r²SCAN run on monoclinic zirconium(IV) oxide, Ag dopant on a Zr site (AgZr), μ_tot(q = +1) = 0 μB, μ_tot(q = 0) = 1 μB (remark: the same atoms are lower as another defect; the spin is unsure; one charge is never the lowest (negative U); this method missed its lab check) finished: (+1/0) thermodynamic transition level above the valence band edge = 0.71 eV, (+1/0) thermodynamic transition level below the conduction band edge = 3.44 eV
DD-PBE0 on HSE06 geometries run on C (carbon) (Fd-3m, no. 227), substitutional Be atom adjacent to a substitutional Be atom (BeC–BeC), charge +1, spin 1/2, about Cs symmetry, nucleus: C with 3 C at 1.51 to 1.52 Å and 1 Be at 1.80 Å, with the most spin finished: isotropic ¹³C hyperfine coupling constant = 82.3 MHz, dipolar part of the ¹³C hyperfine interaction, (A∥ − A_iso)/2 = 34.9 MHz, spin-up minus spin-down electron count in the atom's Voronoi cell = 0.289 electrons
PBEsol on r²SCAN+rVV10 geometries run on metal-ferroelectric-metal stack of (111)-oriented Pca2_1 Hf0.5Zr0.5O2 and Rh(111) electrodes at zero bias, 6 cation planes thick, ordered alloy, fcc Rh strained to fit the film, abrupt single-domain model, polarization counted from cubic fluorite, with 1/2 O removed for each outermost cation at its top interface, polarized away from the top interface (remark: not checked against measurements) finished: Δ(E_CBM − EF) at the top interface relative to the stoichiometric termination = -0.25 eV
RPBE on r²SCAN+rVV10 geometries run on Ga adatom on free-standing graphene with a F-passivated six-atom pore (one ring missing), one F on each of the 6 rim atoms (remark: the same calculation in r2SCAN+rVV10 missed its lab check; a lower state that displaces an atom of the sheet isn't counted) finished: Eb at the lowest-energy site, relative to the free atom (positive = bound) = 0.36 eV, energy relative to an adatom on the pristine sheet at its deepest site = 0.13 eV
RPBE//r²SCAN+rVV10 run on amorphous Si3N4 terminated with 4.3 F atoms and 4.3 NH groups per nm², etch step (*N)SiF3 + CF4(g) → *N(CF3) + SiF4(g) (CF4 breaking the last Si-N back bond; once the site has reacted with 2 HF), at the Si atom initially coordinated to three F at 1.57, 1.58 and 1.58 Å and one N at 1.67 Å, breaking the 1.67 Å bond, 1.16 nm² supercell (remark: r2SCAN+rVV10 missed its lab check on barriers; a structure isn't fully relaxed; its edge-sharing tetrahedra may be unusually reactive; one patch of a glass that a learned potential made; one site of one small amorphous model; the surface is metastable, as it has a lower form) finished: reaction barrier measured from the adsorbed initial state = 3.79 eV, ETS (relative to separated reactants) = 3.91 eV, reverse barrier from the adsorbed products = 4.36 eV, max(E_later − E_earlier) over all pairs of states on the reaction pathway, desorption included = 3.91 eV
PBEsol + Landauer transport run on F at the Σ3(111)[1-10] coherent twin boundary in fcc Al, substituted for Al, areal solute concentration 7.24 atoms/nm² (remark: the same calculation in r2SCAN missed its lab check on pure metals' clean boundaries; the solute hardly binds there; the solute's site lies off the boundary plane; the solute changed the boundary's structure; may not be converged) finished: solute-induced increase in specific grain boundary resistance = 0.769 fΩ m², specific resistance = 0.901 fΩ m², average probability of electron reflection = 57.0 %, area-normalised Landauer conductance, G/A = 0.6325 ×10¹⁵ S/m²
r²SCAN run on near-interfacial H_i defect in an a-HfO2/a-In3GaZn2O8 stack, amorphous In3GaZn2O8 layer, 6.3 Å away from interface 1, bonded to 1 oxygen when the charge is +1 and to 2 indium when it is -1, Fermi level at the top of the valence band of amorphous In3GaZn2O8, with respect to H2 molecules (remark: one site in one model; its depth differs with its charge; not checked against measurements) finished: defect formation energy in charge state +1 = -1.80 eV
r²SCAN run on SiC (carborundum) (P63mc, no. 186), chromium on the silicon sublattice at the Si core of a basal 90° Shockley partial, 4H polytype, Burgers vector 1/3⟨1-100⟩, line along ⟨11-20⟩, glide plane (0001), core structure: glide set, with the double-period reconstruction, one defect per 12.3 Å of line finished: dNN(Cr), bulk, q = 0 = 1.95 Å, net charge on the chromium atom from Löwdin population analysis, for the bulk defect with total charge 0 = 1.12 e, Hirshfeld-projected atomic moment of chromium in the bulk for defect charge 0 = 1.94 μ_B, V_rel in bulk (charge state 0) = 3.0 Å^3
transition-state theory with Eckart tunneling on r²SCAN-D4//ωB97X-D3(BJ) run on the gas-phase ligand exchange Ni(tmeda)Cl2 + SiH2I2 → Ni(tmeda)ClI + SiH2ClI, tmeda: tetramethylethylenediamine (remark: not checked against measurements) finished: log₁₀ of the rate coefficient in cm³ molecule⁻¹ s⁻¹ at 100 °C in the high-pressure limit = -21.2, log₁₀ of the rate coefficient in cm³ molecule⁻¹ s⁻¹ at 200 °C in the high-pressure limit = -20.2, log₁₀ of the rate coefficient in cm³ molecule⁻¹ s⁻¹ at 300 °C in the high-pressure limit = -19.6, log₁₀ of the rate coefficient in cm³ molecule⁻¹ s⁻¹ at 400 °C in the high-pressure limit = -19.1
rev-vdW-DF2 run on Ir(111), with a quarter layer of O in fcc hollows (2×2), band of the bend of CH bonded to two C and Pt (the 5th highest in wavenumber of 6 such; one mode per cell) at the reacting site after the step Pt(MeCp)Me3 → C9H15Pt* + H* (Pt(MeCp)Me3 dissociates at a C-H bond of the ring's methyl), 1.0 nm² cell (remark: not checked against measurements; the product may have lower forms) finished: surface-normal component of the infrared intensity per cell = 0.8 km/mol
GGA-PBEsol run on polar orthorhombic (Pca21) HfO2 with Eu on 18.8% of the cation sites and compensating vacancies on 4.69% of the O sites, stress-free, one quasi-random Hf26Eu6O61 cell, single domain, axis 1 the long one and 3 along the polarization as counted from fluorite (remark: not checked against measurements; the polar phase is strongly distorted; a more distorted form of the stress-free polar phase is lower) finished: second-order elastic constant C11 = 315 GPa, second-order elastic constant C22 = 355 GPa, second-order elastic constant C33 = 351 GPa, second-order elastic constant C23 = 124 GPa, second-order elastic constant C13 = 111 GPa, second-order elastic constant C12 = 129 GPa
r²SCAN run on non-crystalline In–Ga–Zn oxide with [In]:[Ga]:[Zn] = 1:4:1, Ga atom (bonded to 5 O; 3.89 Å from the defect) at an O vacancy holding two H (charge 0; as two H on metals; the missing O was bonded to 1 In, 1 Ga and 2 Zn; nearest metals Zn at 1.9 Å, Zn at 2.0 Å, In at 2.2 Å, Ga at 2.3 Å and Ga at 3.6 Å) (remark: not checked against measurements; a learned potential made the glass; includes a lasting rearrangement of the glass; with the core hole its sign may differ) finished: Ga 1s binding energy shift without final-state effects, relative to the Ga average in the defect-free film = 0.36 eV, ΔEB(Ga 1s, initial state) with respect to the same site in the defect-free cell = 0.23 eV